DFT results

With r²SCAN + a Boltzmann size-effect model, we obtain for L12 VRh₃ (monocrystalline with (110) top facet, current flow in the plane of that facet and normal to [001], zero surface specularity) (remark: not checked against measurements; its bulk resistivity comes from a calculation that missed its lab check) a thin-film resistivity at 295 K (5 nm thick) of 17.5 μΩ cm, a thin-film resistivity at 295 K (10 nm thick) of 14.2 μΩ cm and a thin-film resistivity at 295 K (20 nm thick) of 12.3 μΩ cm.